compound & space group & system & theory & remark & result \\
\hline
Nb5Se4 & #87 & - & r2SCAN+rVV10 & - & density of states within about 0.4 eV of the Fermi level 0.516 states/eV per atom \\
In3GaAl4N8 & #8 & neutral N monovacancy (site 2 of 8), 32-atom cell, from the pure elements & optPBE-vdW & doubtful: it includes the strain energy of another functional's geometry & formation energy 3.79 eV \\